Computed values

At the r²SCAN level, CaMgIn6 in P4/mmm shows an average Bader charge of Ca of 1.31 e, an average Bader charge of Mg of 1.47 e and an average Bader charge of In of -0.46 e.

According to r2SCAN+rVV10, C10H8FNO2S in P-1 has an average Bader charge of C of 0.12 e, an average Bader charge of H of 0.11 e, an average Bader charge of O of -1.37 e, an average Bader charge of N of -1.25 e, an average Bader charge of S of 2.68 e and an average Bader charge of F of -0.68 e.

At the r2SCAN+U+rVV10 level, CrBr3 in R-3 shows an average Bader charge of Cr of 1.48 e and an average Bader charge of Br of -0.49 e.

According to r²SCAN, SmPdIn in P-62m has an average Bader charge of Sm of 1.50 e, an average Bader charge of Pd of -1.29 e and an average Bader charge of In of -0.21 e.

According to r²SCAN, Sr6PdAu5 in Cmmm has an average Bader charge of Sr of 1.35 e, an average Bader charge of Pd of -1.35 e and an average Bader charge of Au of -1.34 e.

According to r2SCAN+U, Na4ZnFeO6 in C2 has an average Bader charge of Na of 0.86 e, an average Bader charge of Zn of 1.41 e, an average Bader charge of Fe of 1.98 e and an average Bader charge of O of -1.14 e.

According to r2SCAN+rVV10, C10H20N2O8 in Pc has an average Bader charge of C of 0.67 e, an average Bader charge of H of 0.28 e, an average Bader charge of O of -1.25 e and an average Bader charge of N of -1.14 e.

According to r²SCAN, Y4PtZn2Al in R-3m has an average Bader charge of Y of 1.53 e, an average Bader charge of Pt of -2.46 e, an average Bader charge of Zn of -1.15 e and an average Bader charge of Al of -1.37 e.